Simulation summary

Q: What does HSEsol give for a (11-20)-oriented Mg<sub>2</sub>CaAsSb surface [P3m1] (11.2 Å thick film)?
A: The calculated band gap is 1.52 eV.

Task: estimate the GGA-PBEsol result for Sb2Si3S9 [P63/m].
Answer: calculated band gap 1.84 eV

Task: estimate the HISS+SOC result for a (101)-oriented Rb<sub>2</sub>TeO<sub>2</sub>F<sub>4</sub> surface [I4/m] (20.4 Å thick film).
Answer: calculated band gap 6.40 eV

Task: estimate the HSE result for the (010) surface of Ti3Sn [Cmcm] (5.2 Å film).
Answer: calculated band gap 0.00 eV

Q: What does HISS give for Ag<sub>2</sub>Ti [P6/mmm]?
A: The calculated band gap is 0.00 eV.

Q: What does GGA-PBEsol give for SnRh<sub>6</sub>Mo [P4/mmm]?
A: The calculated band gap is 0.00 eV.

Task: estimate the GGA-PBEsol result for a nanosheet of SnSeS.
Answer: calculated band gap 0.80 eV

Q: What does GGA-PBEsol give for Al<sub>3</sub>NiCoRh [P4mm]?
A: The calculated band gap is 0.00 eV.

Task: estimate the HSE result for the (100) surface of SrZn$_{2}$GeSi [I4mm, No. 107] (6.5 Å film).
Answer: calculated band gap 0.00 eV

Q: What does HSE give for SnHgTl<sub>2</sub>S<sub>4</sub> [C2]?
A: The calculated band gap is 2.31 eV.

Task: estimate the HSE result for Mg2NiAg [Fm-3m].
Answer: calculated band gap 0.00 eV

Task: estimate the optB86b-vdW result for the (001) surface of Mg5YAg6 [P2/m] (21.3 Å film).
Answer: calculated band gap 0.00 eV

Task: estimate the HSE12 result for TiSnPtSe6 [P312].
Answer: calculated band gap 1.08 eV

Task: estimate the HSE result for a (11-20)-oriented ordered Hf<sub>0.5</sub>Ti<sub>1.5</sub>BiP surface [P3m1] (9.2 Å thick film).
Answer: calculated band gap 0.00 eV

Task: estimate the DFT-LDA result for Ti5Co4Cu [P4/mmm].
Answer: calculated band gap 0.00 eV

Task: estimate the HISS result for the (100) surface of Ti6C2N [P42/mnm] (5.0 Å film).
Answer: calculated band gap 0.00 eV